Calculated properties

crystal & symmetry & method & average QTAIM atomic volume of Ti [Å³] & average QTAIM atomic volume of Pd [Å³] & average QTAIM atomic volume of Te [Å³] \\
\hline
TiPd$_{9}$Te$_{2}$ & P4/mmm & r²SCAN & 9.5 & 16.2 & 19.8 \\